DFT results

Compound & Theory & Remark & Formation energy (against CH4(g), H2O(g) and H2(g)) [eV] \\
\hline
Ru(10$\bar{1}$5) with adsorbed CCHCCO & RPBE//rev-vdW-DF2 & the same calculation in rev-vdW-DF2 missed its lab check & 6.03 \\